Calculated properties

| Crystal | Symmetry | Case | Method | Result |
|---|---|---|---|---|
| Hg2Th | P63/mmc | - | DFT (r2SCAN) | theoretical band gap 0.00 eV |
| Zn2Ti3O8 | C2/m | - | r2SCANh, of the electrons alone, at long wavelengths | birefringence 0.361; refractive index 2.185 |
| V4Ta2O9 | P3c1 | - | r2SCAN+U | energy of formation -2.67 eV/atom |
| Zr9S2 | P21/c | wavelength: 633, thickness: 10 | DFT (PBEsol) | mean absorption of a small sphere in water from 400 to 700 nm 13.0 μm² per μm³; mean absorption of a small sphere in water from 700 to 1350 nm 4.0 μm² per μm³; mean ε2 of the transitions between bands from 800 to 2500 nm 57.1 |